PBEsol run on Li2TaSbO6 (space group R-3) finished: computed smallest direct gap = 3.431 eV
r2SCAN+rVV10 run on NbTaO5 (space group No. 6) finished: computed smallest direct gap = 2.740 eV